{"formula": "tetragonal Ru₂ZnSi", "sg": "P4/mmm", "case": "Fe_Ru, 25% Fe doping", "xc": "LDA", "density of states within about 0.4 eV of the Fermi level [states/eV per atom]": 0.791, "spin polarisation near the Fermi level [%]": -30.15, "net spin moment of the cell [μB]": 1.474, "largest spin moment on one atom [μB]": 1.035}
{"formula": "Co3NiSi8", "sg": "Pmmm", "case": "Cu substituting for Co (site 1 of 2), 1 in 6", "xc": "GGA-PBEsol", "density of states within about 0.4 eV of the Fermi level [states/eV per atom]": 0.201}
{"formula": "trigonal PtSeTe", "sg": "P3m1", "case": "neutral V_Se, 27-atom supercell", "xc": "GGA-PBE", "density of states within about 0.4 eV of the Fermi level [states/eV per atom]": 0.333}
{"formula": "cubic Ag", "sg": "Fm3̄m", "case": "Fe_Ag, 12.5% Fe doping", "xc": "GGA-PBE", "remark": "doubtful", "density of states within about 0.4 eV of the Fermi level [states/eV per atom]": 0.704, "spin polarisation near the Fermi level [%]": -56.76}
{"formula": "trigonal MoP", "sg": "P3m1", "case": "S_P, 1/18 substitution", "xc": "GGA-PBEsol", "density of states within about 0.4 eV of the Fermi level [states/eV per atom]": 0.396}
{"formula": "monoclinic NbO₂", "sg": "C2/m", "xc": "GGA-PBE", "density of states within about 0.4 eV of the Fermi level [states/eV per atom]": 0.312}
{"formula": "alpha-Hf", "case": "neutral V_Hf, 36-atom supercell", "xc": "GGA-PBE", "density of states within about 0.4 eV of the Fermi level [states/eV per atom]": 0.934}
{"formula": "orthorhombic ScGeSi", "sg": "F222", "xc": "GGA-PBEsol", "density of states within about 0.4 eV of the Fermi level [states/eV per atom]": 0.438}